We ran ωB97M-V/SMD//B3LYP-D4 with no outer waters on the [Al(C3H2O4)2(H2O)2]⁻ anion in water (octahedral, singlet, ligand bound by 4 carboxyl O; ligand, in any protonation state: malonate) and found that its HOMO level is -9.950 eV, its LUMO level (possibly a diffuse orbital) is 0.644 eV, its solvation free energy (continuum model) is -376.5 kJ/mol and its total dipole moment (COM origin) is 14.89 D.
We ran ωB97M-V/SMD//B3LYP-D4 with no outer waters on aqueous [Ce(SO4)2(H2O)6]⁻ (tricapped trigonal prismatic, doublet, ligand bound by 3 sulfuryl O; ligand, in any protonation state: sulfate) and found that its HOMO level is -8.703 eV, its LUMO level (possibly a diffuse orbital) is 0.409 eV, its solvation free energy (continuum model) is -610.8 kJ/mol and its total dipole moment (COM origin) is 32.71 D.
We ran ωB97M-V/SMD//B3LYP-D4 with no outer waters on aqueous [B(HPO4)(OH)2]⁻ (trigonal planar, singlet, ligand bound by 1 phosphoryl O, protonated at phosphoryl O; ligand, in any protonation state: phosphate) and found that its HOMO level is -10.405 eV, its LUMO level (possibly a diffuse orbital) is 0.678 eV, its solvation free energy (continuum model) is -283.6 kJ/mol and its total dipole moment (COM origin) is 6.91 D.
We ran ωB97M-V/SMD//B3LYP-D4 with no outer waters on the aqueous [TiOF(OH)3]²⁻ ion (distorted tetragonal pyramidal, singlet) and found that its HOMO level is -9.659 eV, its LUMO level (possibly a diffuse orbital) is 0.927 eV, its solvation free energy (continuum model) is -937.5 kJ/mol and its total dipole moment (COM origin) is 2.28 D.
We ran ωB97M-V/SMD//B3LYP-D4 with no outer waters on [MoO(O2)2(H2O)2] in water (distorted pentagonal bipyramidal, singlet, ligand bound by 4 O; ligand, in any protonation state: peroxide) and found that its HOMO level is -9.797 eV, its LUMO level (possibly a diffuse orbital) is -0.162 eV, its solvation free energy (continuum model) is -163.7 kJ/mol and its electric dipole moment (μ) is 12.69 D.
We ran ωB97M-V/SMD//B3LYP-D4 with no outer waters on [Fe(C3H7NO2)(OH)(H2O)4]²⁺ dissolved in water (octahedral, sextet, ligand bound by 1 carboxyl O, protonated at amine N; ligand, in any protonation state: β-alaninate) and found that its HOMO level is -10.637 eV, its LUMO level (possibly a diffuse orbital) is -1.317 eV, its solvation free energy (continuum model) is -933.7 kJ/mol and its total dipole moment (COM origin) is 21.16 D.
We ran ωB97M-V/SMD//B3LYP-D4 with no outer waters on [GeCl(OH)3] in water (tetrahedral shape, 2S + 1 = 1) and found that its HOMO level is -11.660 eV, its LUMO level (possibly a diffuse orbital) is 0.359 eV, its solvation free energy (continuum model) is -66.9 kJ/mol and its electric dipole moment (μ) is 5.13 D.
We ran ωB97M-V/SMD//B3LYP-D4 with no outer waters on [Pd(NH3)(OH)(H2O)2]+ in aqueous media (square-planar geometry, singlet state) and found that its HOMO level is -9.723 eV, its LUMO level (possibly a diffuse orbital) is 0.157 eV, its solvation free energy (continuum model) is -340.9 kJ/mol and its total dipole moment (COM origin) is 9.43 D.
When [Ni(NH3)3(OH)(H2O)2]+ in aqueous media (octahedral, S = 1) is calculated with ωB97M-V/SMD//B3LYP-D4 with no outer waters, the HOMO level is -9.267 eV, the LUMO level (possibly a diffuse orbital) is 0.684 eV, the solvation free energy (continuum model) is -288.3 kJ/mol and the total dipole moment (COM origin) is 8.20 D.
When aqueous C4H3O5³⁻ (singlet; ligand, in any protonation state: L-malate) is calculated with ωB97M-V/SMD//B3LYP-D4 with no outer waters, the HOMO level is -7.855 eV, the LUMO level (possibly a diffuse orbital) is 1.243 eV, the solvation free energy (continuum model) is -1872.7 kJ/mol and the total dipole moment (COM origin) is 4.32 D.
We ran ωB97M-V/SMD//B3LYP-D4 with no outer waters on [Zn(CH4N2S)(H2O)5]²⁺ dissolved in water (octahedral, singlet, ligand bound by 1 S; ligand, in any protonation state: thiourea) and found that its HOMO level is -9.331 eV, its LUMO level (possibly a diffuse orbital) is 0.323 eV, its solvation free energy (continuum model) is -846.9 kJ/mol and its total dipole moment (COM origin) is 9.79 D.
We ran ωB97M-V/SMD//B3LYP-D4 with no outer waters on [In(NO3)3(H2O)3] in water (octahedral, singlet, ligand bound by 3 O; ligand, in any protonation state: nitrate) and found that its HOMO level is -10.732 eV, its LUMO level (possibly a diffuse orbital) is 0.211 eV, its solvation free energy (continuum model) is -158.0 kJ/mol and its electric dipole moment (μ) is 8.01 D.
When [CdCl2(H2O)4] in water (octahedral, S = 0) is calculated with ωB97M-V/SMD//B3LYP-D4 with no outer waters, the HOMO level is -9.967 eV, the LUMO level (possibly a diffuse orbital) is 0.444 eV, the solvation free energy (continuum model) is -133.3 kJ/mol and the electric dipole moment (μ) is 5.35 D.
We ran ωB97M-V/SMD//B3LYP-D4 with no outer waters on the [Te(HPO4)(OH)5]⁻ anion in water (octahedral, singlet, ligand bound by 1 phosphoryl O, protonated at phosphoryl O; ligand, in any protonation state: phosphate) and found that its HOMO level is -10.339 eV, its LUMO level (possibly a diffuse orbital) is -0.498 eV, its solvation free energy (continuum model) is -348.8 kJ/mol and its total dipole moment (COM origin) is 18.51 D.
When [Co(CH3S)(H2O)5]+ in aqueous media (octahedral, quartet, ligand bound by 1 thiol S; ligand, in any protonation state: methanethiolate) is calculated with ωB97M-V/SMD//B3LYP-D4 with no outer waters, the HOMO level is -8.013 eV, the LUMO level (possibly a diffuse orbital) is 0.493 eV, the solvation free energy (continuum model) is -319.2 kJ/mol and the total dipole moment (COM origin) is 9.37 D.
When [Pb(C3H4N2)(H2O)4]²⁺ dissolved in water (roughly square pyramidal, singlet, ligand bound by 1 ring N, protonated at ring N; ligand, in any protonation state: pyrazole) is calculated with ωB97M-V/SMD//B3LYP-D4 with no outer waters, the HOMO level is -9.868 eV, the LUMO level (possibly a diffuse orbital) is 0.399 eV, the solvation free energy (continuum model) is -882.8 kJ/mol and the total dipole moment (COM origin) is 10.93 D.